Simulation summary

KSn₂AsBr₂ (space group P-6m2, hexagonal) / SevenNet-l3i5 (machine-learned potential) / bulk modulus: 24 GPa
MnIr₂Au (space group Pmm2, orthorhombic), on the lattice of MnCo2Au / DFT (LDA) / net moment: 0.8 μB/atom
MoCo₂ (space group Fd-3m, cubic) / DFT-PBE / energy of formation: 0.0 eV/atom
PbCaTiSnO₆ (space group F-43m, cubic) / DFT-PBEsol / energy of formation: -2.3 eV/atom
Sn₂SSe₃ (space group C2, monoclinic) / MACE-MPA-0 (machine-learned potential) / energy of formation: -0.3 eV/atom
TlAlPAs (space group R3m, rhombohedral) / DFT-r2SCAN (remark: doubtful: it includes the strain energy of another functional's geometry) / energy of formation: -0.2 eV/atom
CuAu-ordered GaAlN2 (space group P-4m2) / HSE06@PBE / calculated band gap: 3.9 eV
SnGeRhVTe₆, freestanding sheet / PW91 / largest spin moment on one atom: 1.927 μB
vanadium carbide (space group Fm-3m, cubic), on the lattice of TaC / DFT-PBE / net moment: 0.0 μB/atom
Li₂NbAsO₆ (space group R3, rhombohedral) / DFT-PBE (remark: doubtful) / hole mass (harmonic mean over directions): 4.000 m_e
WMo₃S₈ (space group Imm2, orthorhombic) / PET-OMat-S+D3(BJ) (machine-learned potential) / bulk modulus: 59 GPa
LiBiTiSnO₆ (space group R3, rhombohedral) / DFT-r2SCAN (remark: doubtful) / mean electron mass: 4.37 m_e